Computed values

r²SCAN predicts that FeCu5Pt2 (No. 139) (remark: not the ground state; doubtful: the cell and its end members may not have kept one structure) has an E_mix (ref. Fe3Pt and Cu3Pt, both Pm-3m) of 24.51 meV atom⁻¹.